crystal; method; remark; result
Sn-for-In substitution in a freestanding monolayer of InSe; r2SCAN+rVV10; "a lower bound, as the guest's own compounds aren't counted; not checked against measurements"; "formation energy when neutral (In-rich, with Sn from α-Sn) 1.47 eV; formation energy when neutral (Se-rich, with Sn from α-Sn) 0.28 eV"
intralayer Li interstitial in free-standing monolayer 2H-WSe2; rev-vdW-DF2; "the same atoms are lower as another defect; not checked against measurements"; formation energy when neutral (from bcc Li) 3.52 eV